With r2SCAN, we obtain for an O atom (bonded to 2 In and 1 Zn; to 3 In and 1 Zn without the defect; 3.47 Å from the defect) at an O vacancy (charge 0; the missing O was bonded to 4 In; nearest metals In at 1.9 Å, In at 2.3 Å, In at 2.5 Å, In at 2.7 Å and Zn at 3.1 Å) in indium zinc oxide (amorphous, 5 In per 1 Zn) (remark: not checked against measurements; a learned potential made the glass; it may ionize in a larger cell; with the core hole its sign may differ) an initial-state chemical shift of the O 1s binding energy from its mean in the defect-free film of -0.46 eV and an O 1s binding energy shift in the initial-state approximation, relative to the same atom without the defect of -0.14 eV.
Calculations on an In atom (neighbours O at 2.10, 2.14, 2.14 and 2.18 Å; H at 1.90 Å; nearest metal Ga at 3.20 Å; 1.9 Å from the defect) at interstitial H (charge -1; as H on metal; nearest metals In at 1.9 Å, In at 2.1 Å, Ga at 2.8 Å, In at 3.0 Å and Ga at 3.0 Å) in a-InGaZnO (In:Ga:Zn = 1:4:1) with r2SCAN (remark: such values missed their lab check, which had only other elements; a learned potential made the glass; usually not the lowest form at this charge) yield a ¹¹⁵In NMR quadrupolar coupling parameter C_Q of 220 MHz and an electric field gradient asymmetry parameter of 0.31.
Calculations on the reaction PH3(g) → PH2* + H* (dissociative adsorption; PH2 goes to the Al atom and H to the Sb atom) at two bonded surface atoms (bare Al and bare Sb) on bare AlSb(110) (1.61 nm² simulation cell) with r2SCAN+rVV10 yield a change in activation energy on including ZPE, with the adsorbed state as the initial state of -0.12 eV, a ΔZPE of the transition state relative to the separated reactants of -0.04 eV, a zero-point correction to E_ads before reaction of 0.08 eV and a difference in zero-point energy between the product and the separated reactants (product minus reactants) of -0.01 eV.
With harmonic transition-state theory on r2SCAN+rVV10//rev-vdW-DF2, we obtain for O2* → 2 O* over amidinate-covered Ir(111) at a Me-amd density of 2.5 nm⁻² (1.61 nm² cell, Me-amd: N,N'-dimethylacetamidinate) (remark: the same calculation in rev-vdW-DF2 missed its lab check on clean surfaces' barriers) a log10 of the reverse rate constant in s⁻¹ at 300 °C, per site at unit coverages of -8.2.
With r2SCAN on HSE06 geometries, we obtain for Ge on Y's site next to Si on Y's site in cubic Y2O3 (space group Ia-3) (charge +1, spin 1/2, on the Y site with 6 O at a mean 2.28 Å and the Y site with 6 O at a mean 2.28 Å, about C1 symmetry, nucleus: Y with 6 O at 2.25 to 2.37 Å, 3.79 Å from the atom with the most spin) (remark: this charge is never the stable one; the isotropic part lacks core polarization) an A_iso(⁸⁹Y) of -7.97 MHz and an anisotropic ⁸⁹Y hyperfine parameter b (A∥ = a + 2b) of -0.88 MHz.
With LDA on r2SCAN+rVV10 geometries, we obtain for WZ Ga0.67Sc0.33N(0001) between (0001)-oriented rhenium plates with no voltage across them (8 cation layers thick, ordered alloy with zigzag minority-cation chains, hcp Re strained to match the film, single domain) (remark: the same calculation in r2SCAN+rVV10 missed its lab check; an interface reacted; includes any change in the interface's bonding) a ferroelectric modulation of the electron barrier height (polarisation away from minus towards the electrode) of -0.11 eV.
Calculations on polar orthorhombic (Pca21) ZrO2 with Si on 3.12% of the cation sites and Ti on 3.12% of the cation sites (zero external stress, single Zr30SiTiO64 SQS cell, concerted ferroelectric switching by O migration across the cation layers via Pbcm) with r2SCAN+rVV10 (remark: the polar phase is strongly distorted) yield a mean anion displacement relative to the cations of 0.821 Å and a path-averaged Z* per anion of -2.02 e.
With r2SCAN+rVV10 with HSE06 band edges, we obtain for a Pd interstitial defect in cubic cadmium telluride (remark: a lower state may be missing; spin-orbit coupling matters here, and is left out; less sure for a partly filled d or f shell) a transition level ε(+/0) measured from the VBM of 0.34 eV and a transition level ε(+/0) measured down from the CBM of 1.24 eV.